Compound & Space group & Case & Method & Remark & Result \\
\hline
orthorhombic Mg2La3Au3Sn & Amm2, orthorhombic & (010) surface plane, 13.1 Å film & GGA-PBEsol & - & E_vac − EF 3.1 eV \\
NiTa2Se6 & - & substitutional bromine on the selenium site (Br_{Se}) (site 2 of 3) in a sheet, 1 in 18 & HISS & doubtful & E_vac − EF 5.1 eV \\
In2NP & P3m1 & C substituting for N (site 1 of 3), 1 in 9 & GGA-PBEsol & - & substitution energy 2.1 eV \\
CuBiO3 & - & thin (100)-oriented layer, about 10 Å thick (on the ordered crystal's own axes), with Sb for the outermost Bi & HSE12 & - & calculated band-gap energy 0.0 eV \\
lanthanum dititanate & - & thin (110)-oriented layer, about 12 Å thick (on the ordered crystal's own axes) & LDA+SOC & - & calculated band-gap energy 4.0 eV \\
hexagonal Ta3AsP2 & P-6m2, hexagonal & (11-20) surface plane, 5.0 Å film & r²SCAN & - & density of electronic states g(E) within roughly 0.2 eV on either side of the Fermi level 0.728 states/eV per atom \\
trigonal Ti2AgCu3 & P3m1, trigonal & substitutional palladium on the silver site (Pd_{Ag}), 1 in 9 & r²SCAN & doubtful: the cell may not be fully relaxed & density of electronic states g(E) within roughly 0.4 eV on either side of the Fermi level 0.745 states/eV per atom \\
trigonal Ge9Si7 & P3m1, trigonal & substitutional antimony on the germanium site (Sb_{Ge}) (site 6 of 9), 1 in 27 & optPBE-vdW & doubtful: it includes the strain energy of another functional's geometry & substitution energy 1.1 eV \\